First-principles data

We ran ωB97X-D3(BJ) on gaseous BiO⁺ (singlet, cation of: bismuth monoxide) and found that its Hirshfeld partial charge on bismuth is 1.26 e and its Hirshfeld partial charge on oxygen is -0.26 e.